Compound  Space group  System  Theory  Remark  Result
Ge1 Te1  R3m, No. 160  polar rhombohedral structure, in compression along [10-10], other stresses relaxed  r²SCAN  -  compressive load per unit instantaneous area at 0.8% axial shortening 0.57 GPa; compressive load per unit instantaneous area at 2% axial shortening 1.35 GPa; compressive load per unit instantaneous area at 4% axial shortening 2.68 GPa; compressive load per unit instantaneous area at 6% axial shortening 3.88 GPa; compressive load per unit instantaneous area at 8% axial shortening 4.59 GPa
Ge-Si bond oxidation in SiGe (modeled as a GeH2F-SiH3 cluster) by peracetic acid (PAA) in aqueous solution  -  extra explicit H2O: 3, etchant: 1 mol/L, reaction type: multistep oxidation  PBE0-D3(BJ)/SMD//B3LYP-D4  this method missed its lab check  ΔG(separated reactants → reactant complex) at 25 °C 24.2 kJ/mol; relative Gibbs energy of TS1 (Si-O formation, 25 °C, separated reactants taken as zero) 83.9 kJ/mol; Gibbs energy change on forming the intermediate (bond not yet broken) from the isolated reactants at 25 °C 69.9 kJ/mol; Gibbs energy of the second transition state relative to the separated reactants (Ge-O forms, Ge-Si breaks, O-O breaks and H transfer, 25 °C) 78.0 kJ/mol; ΔG_PC relative to isolated reactants (T = 25 °C) -408.3 kJ/mol
oxygen vacancy close to the interface between amorphous Al2O3 and (-201) β-Ga2O3  -  z = 5.0 Å into a-Al2O3 (z = 0 at interface 1), bonding neighbors: 3 Al  HSE  one site in one model; shallow levels aren't counted; a lower structure may be missing  stable charge across the gap of β-Ga2O3 2 e
O diffusion along the (11-23)[1-100] symmetric tilt grain boundary in hcp Ru  -  -  RPBE  the same calculation in r2SCAN missed its lab check  migration activation energy E_m of the O interstitial along [1-100] 0.59 eV; migration activation energy E_m of the O interstitial along [11-2-2] 0.81 eV
the reaction Co(iPr-amd)2* → Co(iPr-amd)* + iPr-amd* on Si-terminated CoSi2(111) precovered with 0.7 iPr-amd per nm²  -  1.49 nm² cell, iPr-amd: N,N'-diisopropylacetamidinate  harmonic transition-state theory on r²SCAN+rVV10//rev-vdW-DF2  the same calculation in rev-vdW-DF2 missed its lab check on clean surfaces' barriers; a lower path may have been missed; only an estimate, as no saddle converged; may be too fast, as any rise to the separated fragments isn't counted; may be bound too weakly, as this method favours another spin  log10 of the forward rate coefficient in s⁻¹ at 200 °C -3.4; log10 of the forward rate coefficient in s⁻¹ at 300 °C -0.3; log10 of the forward rate coefficient in s⁻¹ at 400 °C 1.8; common logarithm of the reaction probability per surface collision from the gas phase at 300 °C, layer blocking not included -11.3
w-AlN  -  Mg-Zr pair (Mg_Al–Zr_Al), ground-state configuration in each charge state  HSEsol  not checked against measurements  algebraically smallest eigenvalue of P_ij, the elastic dipole tensor, in the -1 charge state with E_F at the valence-band edge (positive if the crystal expands) 4.4 eV; middle principal elastic dipole moment at charge -1, Fermi level at VBM (sign convention: positive expands the crystal) 25.9 eV; maximum principal elastic dipole, charge -1, E_F − E_VBM = 0 (positive for expansion) 27.5 eV
dissociation of adsorbed Rh(CF3C(O)CC(CF3)O)(CO)2 into adsorbed Rh(CO)2 and adsorbed CF3C(O)CC(CF3)O on Rh(100)  -  -  RPBE//rev-vdW-DF2  only an estimate, as no saddle converged  E_a from the adsorbed reactant 0.62 eV
the reactant complex of the gas-phase reaction HfCpCl3 + B(OH)(OSiH3)2 → Hf(OB(OSiH3)2)Cl3 + CpH  -  singlet; second reactant: a molecular model of boron's hydroxyl; surface modeled: silica  ωB97X-D3(BJ)  -  sum of Hirshfeld charges on the atoms of the first reactant -0.09 e
O3 Sr1 Ti1  Pm-3m, No. 221  mode I cleavage on (110), cubic perovskite phase, stepped separation surface modelled in a 5.52 Å × 7.81 Å cell  HSE06 on r²SCAN geometries  not checked against measurements; in r2SCAN the structure is unstable, or nearly so, even before it's strained; may depend on the slab's thickness  relaxed cleavage energy (sum over both faces, most stable structure found in r2SCAN) 2.22 J/m²
4H-SiC  -  vanadium at the Si position next to H in an interstitial position, 4H polytype, charge +1, spin 1/2, on the quasi-cubic site of Si, about C1 symmetry, nucleus: C with 3 Si at 1.87 to 1.91 Å and 1 V at 1.89 Å, 1.89 Å from the atom with the most spin  HSE  -  smallest-magnitude principal component of the carbon-13 HFC tensor -14.8 MHz; A(¹³C) principal value (second largest in magnitude) -15.8 MHz; ¹³C hyperfine principal value A_zz (largest in magnitude) -20.9 MHz; part of the ¹³C hyperfine constant a_iso due to core-electron spin polarization 6.10 MHz
wurtzite GaN  P63mc, No. 186  Os at the Ga position, charge +3, spin 1, about C3v symmetry, nucleus: Ga with 4 N at 1.94 to 1.96 Å, 4.55 Å from the atom with the most spin, mean of 3 alike  HSE  -  net spin within the atom's Voronoi cell 0.001 electrons
second intermediate minimum on the reaction profile for Si–N scission by H2F3⁻ in the water-solvated silicon nitride model cluster Si(NHSiH3)2(NH2)-NHSiH3  -  3 further explicit waters, etchant at 1 mol/L, associative path; at this point: adduct  ωB97M-V/SMD//B3LYP-D4  -  Si–N(leaving group) Wiberg bond index 0.81; partial charge on the central Si from IAO population analysis 1.75 e; net atomic charge of the leaving N from IAO population analysis -1.17 e; new-bond Si–F Wiberg index 0.44
bare m-ZrO2(-111) surface  -  reaction Zr(OCH3)2* + CH3OH(g) → Zr(OCH3)3* + H* (on O) at a top Zr atom (originally bonded to 6 O), periodic surface cell, 1.33 nm² in area  RPBE//r²SCAN+rVV10  not checked against measurements; a state may be metastable  reaction energy of the ligand's uptake 0.04 eV
hydroxyl-terminated monoclinic HfO2(-111) with 2.3 terminal and 2.3 bridged OH per nm²  -  band of the O-H stretch of weakly hydrogen-bonded OH bonded to Al and Hf (one mode per cell) at the reacting site after the step O-H* + AlEt3 → O-AlEt2* + C2H6, computational cell 1.3 nm² in area  rev-vdW-DF2  not checked against measurements; the product may have lower forms  I_IR per cell (E ⊥ surface) 3.1 km/mol
α-cristobalite SiO2(101) with 4.9 F per nm²  -  one impact of a neutral 25 eV Ar atom, incident along the normal, aimed at a point 0.1 Å from the highest Si atom, on a line that passes 0.72 Å from F 1.3 Å above the top and 0.10 Å from Si 0.1 Å below the top, slab at 0 K, at the moment of the greatest force on the projectile  PBEsol on r²SCAN geometries  not checked against measurements; one trajectory, not a mean  PE vs. resting slab + distant projectile 7.54 eV
short-circuited Au(001)/KNbO3(001)/Au(001) capacitor with a tetragonal P4mm film  -  film 16 cation planes thick, bottom/top terminal layers NbO2/KO, fcc Au electrodes adopting the film's in-plane lattice parameter, abrupt, single-domain, polarization directed toward the upper interface, layer count begins at the interface the polarization points away from  r²SCAN+rVV10  not checked against measurements  polar cation–anion offset (out of plane, cation plane no. 13) 0.19 Å; polar cation–anion offset (out of plane, cation plane no. 14) 0.14 Å; polar cation–anion offset (out of plane, cation plane no. 15) 0.20 Å; polar cation–anion offset (out of plane, cation plane no. 16) 0.03 Å
the aqueous cleavage of the Ga-O bond of [Ga(OH)3-OSi(OH)3]⁻ (a cluster model of a silicate of Ga) by HF with H3O⁺  -  3 further explicit waters, etchant at 1 mol/L, its parts already together, a path on which the metal first binds the new group  LC-ωPBE-D3(BJ)/SMD//B3LYP-D4  this method missed its lab check; includes the metal's uptake of water; the metal may hold too few waters; forms with a further bridge, which can be much lower, were left out  relative Gibbs energy of TS1 (Ga-F formation, 25 °C, separated reactants taken as zero) -21.8 kJ/mol
Pd_2/H:Si(100)-(2×1), each dimer atom singly H-capped  -  lowest-energy motif found, surface reactions not excluded  rev-vdW-DF2  the same calculation in r2SCAN+rVV10 missed its lab check; an atom lies within the surface; it reacts with the surface, and a lower structure may well be missing  E_b = [n E_adatom/slab − E_cluster/slab − (n − 1) E_slab]/n -0.01 eV; energy per metal atom referenced to the bulk phase of the metal 0.44 eV; E_bind per atom, free-atom reference (positive = stable) 3.58 eV
α-Al2O3  R-3c, No. 167  Cu in an interstitial position, defect charge +2, spin moment 1 μ_B, scattering by free carriers excluded, direction-averaged  PBEsol (partly with r²SCAN force constants) + T-matrix and Boltzmann transport  the same calculation in r2SCAN missed its lab check on dopants that give free carriers; the defect's scattering is probably a little low; leaves out scattering by the defect's spin or reorientation; sensitive to a small gap between the defect's levels  defect concentration for a 10% reduction in lattice thermal conductivity at 300 K 2e+19 cm^-3; defect concentration for a 50% reduction in lattice thermal conductivity at 300 K 3e+20 cm^-3
Si-rich a-SiN:H (13% H) containing one added La atom  -  +1 charge state, Fermi level at the middle of the gap, averaged over supercells using the most stable site in each  DD-PBE0 on r²SCAN geometries  not checked against measurements; the glass is a bond-switching model  incorporation energy relative to an isolated La atom -5.11 eV
reaction Ir(CH2CHCH2)(CO)3(g) + 3/4 N2H4(g) → Ir(s) + 3/2 C2H4(g) + 3 CO(g) + H2(g) + 3/4 N2(g)  -  -  ωB97M(2) with measured sublimation enthalpies  the same calculation in ωB97M-V missed its lab check  reaction enthalpy at 298 K 1.34 eV
non-crystalline In–Ga–Zn oxide with [In]:[Ga]:[Zn] = 1:1:2  -  Ga atom (bonded to 4 O; 3.34 Å from the defect) (the lower in shift of 2 such) at an O vacancy (charge +2; the missing O was bonded to 2 In and 1 Ga; nearest metals In at 2.3 Å, In at 2.3 Å, Ga at 3.2 Å, Ga at 3.3 Å and Ga at 3.3 Å)  r²SCAN  not checked against measurements; a learned potential made the glass; includes a lasting rearrangement of the glass; without the cell's charged background, about 0.2 eV higher per unit of positive charge; with the core hole its sign may differ  Ga 1s binding energy shift without final-state effects, relative to the Ga average in the defect-free film -0.03 eV; initial-state chemical shift of the Ga 1s XPS binding energy from the same atom's defect-free value 0.04 eV
zinc-blende InAs  F-43m  Gd on In's site, neutral, 1e20 defects/cm³  HSE06 (partly with r²SCAN force constants) + T-matrix and Boltzmann transport  the same calculation in r2SCAN missed its lab check  reduction in lattice thermal conductivity at 300 K 50 %; additional thermal resistivity at 300 K 36 m K/kW
F/Cu(100) adlayer  -  5.1 fluorine atoms per square nanometer  RPBE on rescaled rev-vdW-DF2 geometries  the same calculation in rev-vdW-DF2 missed its lab check on pure metals  average F adsorption energy referenced to gaseous HF less half a H2 molecule, negative if exothermic -0.11 eV